Relaxed structures from a DFT study of these cases:
- the reaction Al(CF3COO)2* + F* + CF3COOH(g) → Al(CF3COO)3* + HF(g) at a top Al atom (originally bonded to 3 O and 3 F) on fluorinated α-Al2O3(0001), with 15.3 F per nm²
- the reaction Al(CF3COO)3* → Al vacancy + Al(CF3COO)3(g) at a top Al atom (originally bonded to 3 O and 3 F) on fluorinated α-Al2O3(0001), with 15.3 F per nm²
- the reaction Al* + 3 F* → Al vacancy + AlF3(g) at a top Al atom (originally bonded to 3 O and 3 F) on fluorinated α-Al2O3(0001), with 15.3 F per nm²
- the reaction Al* + 3 F* + 3 CF3COOH(g) → Al vacancy + Al(CF3COO)3(g) + 3 HF(g) at a top Al atom (originally bonded to 3 O and 3 F) on fluorinated α-Al2O3(0001), with 15.3 F per nm²
- a top Al atom (originally bonded to 3 O and 3 F) carrying 2 CF3COO (the surface has 2 F fewer) on fluorinated α-Al2O3(0001), with 15.3 F per nm²
- a top Al atom (originally bonded to 3 O and 3 F) carrying 3 CF3COO (the surface has 3 F fewer) on fluorinated α-Al2O3(0001), with 15.3 F per nm²

They can include metastable forms and reference structures, such as a clean host or a free molecule. Learned potentials proposed many of the starting structures, and made any amorphous part.

A slab (Al42C6F48O48), relaxed in r2SCAN+rVV10 with the first 28 atoms held:
144
Lattice="12.5758 0 0 -6.2879 10.891 0 0 0 25" pbc="T T F"
F 10.91 0.639 6
F 1.387 1.123 6.001
F 3.873 1.349 6.001
F 6.419 2.195 6.001
F 9.472 2.679 6
F -0.618 2.905 6
F 1.928 3.751 6
F 4.981 4.235 6
F 7.466 4.461 6
F -2.563 5.307 6
F 0.489 5.791 6
F 2.975 6.017 6
F 5.521 6.863 6
F -4.002 7.347 6
F -1.516 7.573 6
F 1.03 8.419 6.001
F 4.082 8.903 6
F 6.568 9.129 6
F -3.462 9.975 6
F -0.409 10.459 6
F 2.077 10.684 6
Al 5.391 1.038 6.824
Al 0.899 2.593 6.824
Al 8.984 4.149 6.824
Al 4.492 5.705 6.824
Al 0.001 7.261 6.824
Al -4.491 8.817 6.824
Al 3.594 10.373 6.824
Al 1.8 5.187 7.145
Al -2.695 6.739 7.145
Al 0.897 9.856 7.145
Al 2.671 0.514 7.161
Al 10.796 2.055 7.161
Al 6.289 3.63 7.158
Al 5.399 8.322 7.161
O 9.557 0.934 8.033
O 2.319 2.148 8.033
O 6.99 7.809 8.033
O 4.274 0.085 8.083
O 6.763 0.551 8.074
O -0.2 1.644 8.064
O 5.114 2.481 8.087
O 7.872 3.188 8.087
O 10.366 3.658 8.082
O 0.637 4.055 8.064
O 3.385 4.76 8.074
O 5.881 5.222 8.087
O 8.719 5.581 8.073
O -1.107 6.296 8.07
O 1.39 6.784 8.07
O 4.226 7.148 8.082
O -3.094 8.313 8.064
O -0.281 8.703 8.07
O 2.46 9.415 8.064
O 4.966 9.896 8.064
O -4.764 10.243 8.064
Al 8.068 1.544 8.874
Al 3.592 3.133 8.874
Al -0.888 4.661 8.869
Al 7.207 6.215 8.873
Al 2.697 7.791 8.869
Al -1.807 9.33 8.869
Al 0.001 0 9.092
Al 5.362 1.038 9.439
Al 0.923 2.589 9.383
Al 8.997 4.124 9.439
Al 4.507 5.729 9.439
Al 0.001 7.261 9.426
Al -4.507 8.798 9.383
Al 3.586 10.395 9.383
O 11.106 0.512 10.134
O 1.18 1.018 10.134
O 6.581 9.361 10.134
O 6.692 2.037 10.249
O -0.588 3.248 10.216
O 4.707 4.078 10.249
O 7.467 4.777 10.249
O 3.77 8.758 10.215
O -3.18 9.777 10.215
O 8.353 0.118 10.27
O 3.838 1.661 10.314
O 9.219 2.493 10.314
O 2.214 3.599 10.27
O -2.283 5.136 10.256
O 0.22 5.638 10.259
O 2.982 6.345 10.257
O 5.809 6.738 10.314
O 8.299 7.175 10.27
O -1.514 7.883 10.259
O 1.297 8.262 10.259
O -0.697 10.301 10.257
Al 2.564 0.44 11.039
Al 10.914 2 11.04
Al 5.388 8.452 11.04
Al 6.289 3.631 11.147
Al 1.802 5.201 11.157
Al -2.684 6.73 11.157
Al 0.884 9.851 11.157
Al 8.083 1.558 11.479
Al 3.596 3.113 11.479
Al -0.896 4.646 11.467
Al 7.186 6.221 11.479
Al 2.713 7.792 11.467
Al -1.815 9.345 11.468
F -0.369 1.484 12.219
F 5.189 9.829 12.219
F -4.817 10.47 12.218
F 7.043 0.408 12.322
F 5.116 2.792 12.308
F 7.601 3.035 12.308
F -1.87 3.426 12.296
F 0.625 4.355 12.325
F 3.12 4.589 12.322
F 6.148 5.065 12.308
F 8.703 5.895 12.321
F -1.395 6.1 12.332
F 1.704 6.632 12.332
F 4.257 7.559 12.296
F -2.828 8.174 12.325
F -0.306 9.05 12.332
F 2.206 9.254 12.324
F -2.385 10.798 12.296
O 9.622 1.152 12.565
O 2.476 1.984 12.566
O 6.769 7.756 12.566
Al 0.001 0 13.131
C 9.921 0.804 13.759
C 2.026 1.899 13.759
C 6.92 8.188 13.76
O 11.03 0.429 14.164
O 1.147 1.126 14.165
O 6.691 9.336 14.164
F 7.879 1.732 14.584
F 3.849 3.206 14.583
F 7.137 5.957 14.585
C 8.809 0.819 14.845
C 2.595 2.854 14.846
C 7.464 7.218 14.845
F 1.833 3.948 14.899
F -3.783 7.326 14.894
F 1.951 10.504 14.895
F 9.348 1.087 16.031
F 2.561 2.251 16.03
F 6.963 7.551 16.031

A slab (Al42C6F48O48), relaxed in r2SCAN+rVV10 with the first 28 atoms held:
144
Lattice="12.5758 0 0 -6.2879 10.891 0 0 0 25" pbc="T T F"
F 10.91 0.639 6
F 1.387 1.123 6.001
F 3.873 1.349 6.001
F 6.419 2.195 6.001
F 9.472 2.679 6
F -0.618 2.905 6
F 1.928 3.751 6
F 4.981 4.235 6
F 7.466 4.461 6
F -2.563 5.307 6
F 0.489 5.791 6
F 2.975 6.017 6
F 5.521 6.863 6
F -4.002 7.347 6
F -1.516 7.573 6
F 1.03 8.419 6.001
F 4.082 8.903 6
F 6.568 9.129 6
F -3.462 9.975 6
F -0.409 10.459 6
F 2.077 10.684 6
Al 5.391 1.038 6.824
Al 0.899 2.593 6.824
Al 8.984 4.149 6.824
Al 4.492 5.705 6.824
Al 0.001 7.261 6.824
Al -4.491 8.817 6.824
Al 3.594 10.373 6.824
Al 1.801 5.188 7.145
Al -2.695 6.739 7.146
Al 0.896 9.856 7.145
Al 2.671 0.514 7.161
Al 10.796 2.055 7.16
Al 6.289 3.631 7.159
Al 5.399 8.322 7.161
O 9.556 0.934 8.032
O 2.32 2.148 8.034
O 6.989 7.809 8.033
O 4.273 0.086 8.083
O 6.762 0.552 8.074
O -0.199 1.643 8.063
O 5.114 2.482 8.089
O 7.871 3.189 8.087
O 10.366 3.658 8.082
O 0.638 4.055 8.063
O 3.386 4.759 8.075
O 5.881 5.223 8.089
O 8.718 5.581 8.075
O -1.107 6.296 8.07
O 1.391 6.783 8.07
O 4.226 7.148 8.084
O -3.094 8.314 8.064
O -0.281 8.702 8.07
O 2.459 9.414 8.063
O 4.965 9.895 8.063
O -4.764 10.243 8.064
Al 8.067 1.545 8.874
Al 3.593 3.134 8.875
Al -0.887 4.66 8.867
Al 7.206 6.215 8.876
Al 2.696 7.791 8.869
Al -1.807 9.331 8.869
Al 0.001 0 9.09
Al 5.362 1.039 9.442
Al 0.926 2.587 9.382
Al 8.996 4.125 9.44
Al 4.508 5.728 9.441
Al 0 7.26 9.426
Al -4.508 8.799 9.384
Al 3.585 10.396 9.381
O 11.106 0.513 10.128
O 1.181 1.016 10.134
O 6.578 9.362 10.133
O -0.585 3.248 10.211
O 3.767 8.759 10.215
O -3.183 9.776 10.218
O 8.355 0.117 10.268
O 3.839 1.66 10.317
O 6.694 2.039 10.251
O 9.219 2.494 10.314
O 2.216 3.599 10.269
O 4.71 4.079 10.255
O 7.466 4.775 10.255
O -2.279 5.136 10.253
O 0.222 5.638 10.258
O 2.983 6.346 10.258
O 5.808 6.737 10.318
O 8.297 7.176 10.27
O -1.515 7.882 10.258
O 1.296 8.261 10.259
O -0.7 10.298 10.253
Al 2.561 0.437 11.046
Al 10.916 2.002 11.029
Al 5.383 8.454 11.034
Al 6.292 3.63 11.157
Al 1.804 5.201 11.158
Al -2.682 6.729 11.155
Al 0.881 9.85 11.154
Al 8.087 1.553 11.48
Al 3.597 3.111 11.48
Al -0.892 4.647 11.464
Al 7.188 6.225 11.484
Al 2.71 7.794 11.469
Al -1.818 9.341 11.468
F -0.366 1.481 12.209
F 5.177 9.833 12.217
F -4.821 10.461 12.226
F 7.03 0.402 12.301
F 5.116 2.794 12.314
F 7.599 3.016 12.332
F -1.863 3.425 12.292
F 0.627 4.352 12.322
F 3.121 4.587 12.323
F 6.165 5.066 12.33
F 8.715 5.887 12.303
F -1.389 6.1 12.329
F 1.704 6.631 12.334
F 4.254 7.561 12.296
F -2.826 8.168 12.33
F -0.309 9.045 12.33
F 2.199 9.254 12.329
F -2.386 10.795 12.298
O 9.625 1.161 12.564
O 2.475 1.979 12.565
O 6.757 7.755 12.575
Al 6.283 10.888 13.128
C 9.975 0.985 13.782
C 2.023 1.894 13.759
C 6.761 8.157 13.788
O 11.045 0.504 14.175
O 1.146 1.119 14.163
O 6.619 9.325 14.178
F 7.755 1.281 14.629
F 3.845 3.198 14.589
F 7.501 6.014 14.58
C 2.589 2.852 14.845
C 9.033 1.52 14.894
F 1.831 3.949 14.889
C 6.829 7.103 14.925
F 9.22 2.845 14.96
F 5.563 6.758 15.203
F 2.545 2.253 16.032
F 7.381 7.626 16.012
F 9.339 0.983 16.067
